DFT results

Compound  Space group  System  Functional  Remark  Result
α-quartz SiO2  P3221, No. 154  Te_O defect, total spin moment of 2 μB in the +2 charge state and 1 μB in the +1 charge state, with a metastable structure in the +2 charge state  HISS  such values missed their lab check  photon energy of vertical emission on electron capture at charge +2, if radiative 4.89 eV; vertical valence-band-to-defect transition energy, initial charge +2 4.09 eV
HCOO* → HCO* + O* on Ir(111)  -  -  rev-vdW-DF2  this method missed its lab check  Ea from the adsorbed reactant 1.42 eV
gaseous CoBr(CO)3  -  name: bromotricarbonylcobalt  PBE0-D3(BJ)//ωB97X-D3(BJ)  a ground state's spin is unsure  S–T gap E_singlet − E_triplet (without ZPVE) 0.43 eV
WC  P-6m2, No. 187  Ni_W defect  RPBE on r2SCAN geometries  not checked against measurements  dissolution energy of Ni with elemental bulk Ni and W as reference states 3.26 eV
rutile TiO2 with 1 Al for Ti and 1 Ta for Ti in 8 formula units  -  lowest arrangement found, (110) film clamped to the lattice of IrO2, space group Cm, the ideal rutile cell's axes a ≤ b  r2SCAN+rVV10  this method missed its lab check; for one orientation of the dopants; the cell is polar, so this may be a frozen ferroelectric's response; r2SCAN+rVV10 missed a lab check of how strain shifts anatase's soft mode; undoped rutile TiO2 comes out much too soft  wavenumber of the soft transverse optical phonon polarised along a 29 1/cm; b-axis soft-mode frequency 29 1/cm; frequency of the c-polarised soft phonon 65 1/cm; soft-mode fraction of the ionic dielectric constant along a 0.45; soft-mode dielectric strength normalised to the sum over all polar phonons (E ∥ b) 0.45; fraction of the c-axis ionic permittivity due to the soft mode 0.46
polar orthorhombic (Pca21) HfO2 with Sr on 3.12% of the cation sites and compensating vacancies on 1.56% of the O sites  -  clamped to the polar phase's (001) plane at 0% biaxial strain, in its own lowest orientation, one quasi-random Hf31SrO63 cell  DFT (LDA)  not checked against measurements  energy relative to the polar orthorhombic Pca2_1 film 0.0 meV per formula unit
4H-SiC  -  Fe_Si defect, 4H polytype, charge 0, spin 2, on the hexagonal site of Si, about Cs symmetry, nucleus: Si with 4 C at 1.86 to 1.89 Å, 3.09 Å from the atom with the most spin, the higher in isotropic coupling's size of 2 such  hybrid DFT (HSE06)  the isotropic part lacks core polarization  ²⁹Si A-tensor principal component of least magnitude -5.02 MHz; median-magnitude eigenvalue of A(²⁹Si) -5.33 MHz; largest-magnitude principal component of A(²⁹Si) -7.60 MHz
Al-terminated C15 Al2Ca(100) with a flat, clean surface  -  (1×1) surface cell  LAK + Boltzmann transport  the same calculation in r2SCAN missed its lab check on pure metals  drift-momentum loss fraction 1 − p on electron scattering (specular = 0) 0.466; current-direction-averaged slope of film resistivity versus inverse thickness per surface, thick-film limit 11.08 μΩ cm nm; single-surface contribution to Δρ·d in a thick film with current along the better-conducting of two orthogonal in-plane axes 6.05 μΩ cm nm; resistivity increase times film thickness per surface in the thick-film limit, for current along the more resistive of two perpendicular surface axes 16.09 μΩ cm nm; pre-relaxation diffuseness 1 - p of electron scattering (0 if perfectly specular) 0.484; Δρ·d per surface, thick-film limit, p = 0 23.80 μΩ cm nm
low-density a-InGaZnO4 model with ρ = 5.24 g·cm⁻³  -  O atom (neighbours Ga at 1.84 Å (which has 4 O), Zn at 1.90 Å (4 O), In at 2.09 Å (5 O); 3.32 Å from the defect) at an O vacancy holding one H (charge -1; as H on metal; the missing O was bonded to 1 In, 1 Ga and 1 Zn; nearest metals Zn at 1.5 Å, Ga at 1.9 Å, In at 2.2 Å, Zn at 2.7 Å and In at 3.1 Å)  HSE06 ΔSCF on r2SCAN geometries  not checked against measurements; a learned potential made the glass; metals trap two of the electrons, and in HSE06 such forms are almost never as stable as charge +1; without the cell's charged background, about 0.2 eV higher per unit of positive charge  XPS chemical shift ΔEb of the O 1s level relative to its mean in the defect-free film 0.06 eV
amorphous In-Ga-Zn oxide (In:Ga:Zn = 5:1:3)  -  O atom (bonded to 4 In; 2.65 Å from the defect) at interstitial H (charge +1; as a hydroxyl; nearest metals In at 2.5 Å, In at 2.5 Å, In at 3.0 Å, In at 3.0 Å and In at 3.0 Å)  HSE06 on r2SCAN geometries  such values missed their lab check; a learned potential made the glass  ¹⁷O quadrupolar coupling constant C_Q 3.14 MHz
7 at.% F-doped silica glass (SiOF) modeled as Si36F8O68  -  one Ar atom, site of lowest insertion energy in one supercell, nearest atom of the unperturbed glass 3.15 Å from its center, tightest contact Ar–F 3.17 Å  PBE0-D3(BJ) on r2SCAN+rVV10 geometries  not checked against measurements; the glass is a bond-switching model  E(host + dissolved gas) − E(host) − E(free gas) -0.24 eV
thermal ALD of Ru on the Ru(0001) surface from alternating pulses of [RuCl2(CO)3]2 and CH3OH  -  doses: 10 Pa for 2 s then 100 Pa for 10 s, with 5 s purges  a mean-field microkinetic model on optB88-vdW//rev-vdW-DF2 (worse than guessing on published processes)  this model missed its lab check; the model has no sink for the precursor's carbon, so any that stays limits growth; no growth of Ru; that may be false, as this functional puts deposition too far uphill  net GPC (Ru, 100 °C) 0.00 atoms/nm²; net GPC (Ru, 200 °C) 0.00 atoms/nm²
gaseous FNO  -  name: nitrosyl fluoride  PBE0-D3(BJ)//ωB97X-D3(BJ)  not checked against measurements  first vertical ionization energy 13.00 eV; adiabatic ionization energy (AIE) with the cation as a loose complex of fragments 12.04 eV; electron affinity at the fixed neutral geometry 0.43 eV; adiabatic electron affinity (anion strongly elongated) 1.28 eV; negative-ion vertical detachment energy (ion considerably stretched) 2.39 eV
HF on a GaN(0001) slab with NH2 on three out of four top Ga atoms and NH3 on the others  -  coverage 0.95 per nm², reacted: split into F (on Ga) and H (on N), 1 F-H bond opened  RPBE-D3//r2SCAN+rVV10  not checked against measurements; the slab has an unscreened polarization field; other products may be lower  reactive adsorption energy relative to the gas-phase molecule (negative = exothermic) -1.24 eV
diamond cubic Si  Fd-3m  Ge on Si's site next to interstitial N, charge +1, atom: Si with 1 N at 1.78 Å, 2 Si at 2.33 Å and 1 Ge at 2.53 Å, 1.8 Å from the defect  HSE06 ΔSCF on r2SCAN geometries  such values missed their lab check; one k-point can split like atoms by about 0.3 eV; the frozen core may make Si's shifts 10 to 20% too large  Si 2p core-level shift (CLS) referenced to the ideal bulk crystal 1.19 eV
aqueous conversion of [Ce(C2H6O7P2)(H2O)7]²⁺ (tricapped trigonal prismatic, singlet, ligand bound by 2 phosphoryl O, protonated at alcohol O and phosphoryl O ×2) to [Ce(C2H7O7P2)(OH)(H2O)5]²⁺ (square antiprismatic, singlet, ligand bound by 2 phosphoryl O, protonated at alcohol O and phosphoryl O ×3)  -  balanced by liquid water; ligand, in any protonation state: 1-hydroxyethane-1,1-diphosphonate  ωB97M-V/SMD//B3LYP-D4 with no outer waters  not checked against measurements  standard Gibbs energy change (ΔG°, 25 °C) 7.2 kJ mol⁻¹
CaAg2Ge2  I4/mmm, No. 139  -  RPBE  not checked against measurements  ρ₀λ product along a (constant mean free path approximation) 19.8 ×10⁻¹⁶ Ω m²; ρ₀λ product along c (constant mean free path approximation) 11.4 ×10⁻¹⁶ Ω m²; ρλ averaged over directions at constant λ 15.9 ×10⁻¹⁶ Ω m²
m-ZrO2  -  Cl_O defect, charge +2, spin 1/2, on the O site with 3 Zr at a mean 2.09 Å, about C1 symmetry, nucleus: Zr with 6 O at 2.02 to 2.33 Å and 1 Cl at 2.45 Å, 2.33 Å from the atom with the most spin  hybrid DFT (HSE06)  this charge is never the stable one  spin density integrated over the atom's Voronoi cell -0.005 electrons; spin-up minus spin-down s occupation in the atom's PAW sphere -0.001 electrons; integrated d spin density inside the atomic PAW sphere -0.003 electrons
amorphous Si3N4 with 4.3 NH2 and 4.3 NH per nm²  -  trichloro(propyl)silane adsorbed, 1.16 nm² cell, gas at 10 Pa  transition-state theory on rev-vdW-DF2//r2SCAN+rVV10  not checked against measurements; one patch of a glass that a learned potential made; the slab has a lower form  common logarithm of the fraction of sites occupied by the intact molecule at equilibrium at 250 °C, disregarding reactions -8.4
dissociation of adsorbed CHOH into adsorbed HCO and H on Mo/N-terminated β-Mo2N(001)  -  -  optB88-vdW//rev-vdW-DF2  not checked against measurements; the program warned about an electronic state  reaction energy with each species adsorbed separately -1.05 eV
CH3CCC(CH3)O adsorbed on Al-terminated RuAl(100)  -  -  optB88-vdW//rev-vdW-DF2  the same calculation in rev-vdW-DF2 missed its lab check  Ead (negative = bound) -3.07 eV; formation energy taking CH4(g), H2O(g) and H2(g) as reference states 4.27 eV
gas-phase reaction CH3CH2SH + Si(NH2)4 → NH3 + Si(NH2)3(SCH2CH3)  -  second reactant: a molecular model of an amino group; surface modeled: silicon nitride  r2SCAN-D4//ωB97X-D3(BJ)  not checked against measurements  enthalpy change of the reaction at 298 K 5.7 kJ mol⁻¹
the gas-phase reaction TiCl3(Me-amd) → TiCl2(Me-amd) + Cl  -  Me-amd: N,N'-dimethylacetamidinato  PBE0-D3(BJ)  -  bond strength as the dissociation enthalpy at T = 298 K 322.4 kJ mol⁻¹; reaction entropy ΔSr (298 K, 1 bar) 131 J/(mol K)
polar orthorhombic (Pca21) HfO2 with La on 12.5% of the cation sites, Ti on 6.25% of the cation sites and compensating vacancies on 3.12% of the O sites  -  stress-free, one quasi-random Hf26La4Ti2O62 cell  DFT (r2SCAN)  not checked against measurements; the polar phase is strongly distorted; uncertain, as one strain is very soft  K_VRH 167 GPa; arithmetic mean of the Voigt and Reuss shear moduli 68 GPa
amorphous In-Zn mixed oxide with a molar In-to-Zn ratio of 1:5  -  O atom (bonded to 4 Zn; 3.59 Å from the defect) at an O vacancy holding two H (charge +2; as one H on metal and a hydroxyl; the missing O was bonded to 1 In and 3 Zn; nearest metals Zn at 1.9 Å, Zn at 2.2 Å, In at 2.3 Å, Zn at 2.8 Å and Zn at 3.1 Å)  DFT (r2SCAN)  not checked against measurements; a learned potential made the glass; without the cell's charged background, about 0.2 eV higher per unit of positive charge; with the core hole its sign may differ  O 1s binding energy shift without final-state effects, relative to the O average in the defect-free film 0.24 eV; initial-state contribution to the O 1s binding energy shift, referenced to the same atom with no defect present 0.07 eV
ordered Hf0.5Zr0.5O2  Pc, No. 7  H_i-F_O pair, polar ortho. phase, Hf and Zr (001) planes stacked alternately, O site of coordination number 3, net charge -2, C1 defect symmetry  RPBE at r2SCAN's lattice  -  shortest H–Zr bond length at the defect (96-site supercell, single k-point) 1.912 Å; defect bond length d_F-Hf from a single-k-point calculation in the 96-site supercell 2.196 Å
gas-phase electron-impact dissociative ionization AlF(NH2)2 + e⁻ → F⁺ + Al(NH2)2 + 2e⁻  -  -  CCSD(T)//ωB97X-D3(BJ)  not checked against measurements  0 K thermochemical threshold energy 24.24 eV
gas-phase dissociative ionization e⁻ + AuMe → Au + CH3⁺ + 2 e⁻  -  -  r2SCAN-D4//ωB97X-D3(BJ)  not checked against measurements  0 K thermochemical threshold energy 12.86 eV
Al(C2H5)Cl adsorbed on Al/Rh-terminated RhAl(110)  -  -  rev-vdW-DF2  this method missed its lab check  E_f (vs. Al(s), CH4(g), HCl(g), H2(g)) -1.46 eV
TiN(100) (clean surface)  -  reaction [C6H6N]* + Mo(C6H6)2 → [C6H6N]Mo(C6H6)* + C6H6 at a full inhibitor layer of aniline (bound by aniline → C6H6N* + ½ H2; 4.5 per nm²), less one molecule per cell,, 1.78 nm² periodic slab model  rev-vdW-DF2//r2SCAN+rVV10  not checked against measurements; a structure isn't fully relaxed; other bonds change too  overall energy change of reaction from isolated reactants to isolated products 1.36 eV
water-induced In–N bond scission in aqueous In(OH)F(H2O)-NHIn(OH)2(H2O) (a molecular model of InN)  -  neat H₂O, hydrolytic route, 3 added explicit H₂O  r2SCAN-D4/SMD//B3LYP-D4  this method missed its lab check; the metal has fewer neighbors than in many solids, so may react far more easily than its film; the metal may hold too few waters; ωB97M-V's barriers on metals are below measured ones; forms with a further bridge, which can be much lower, were left out  ΔG‡ at 25 °C (maximum rise in G from the reactants or any prior minimum) 67.3 kJ mol⁻¹; base-10 logarithm of the per-bond Eyring rate (s⁻¹) in neat water at 25 °C 1.0
cubic Y2O3  Ia-3  interstitial Ru  DFT (r2SCAN)  -  QTAIM charge of the Ru atom with the defect in the -2 charge state -0.79 e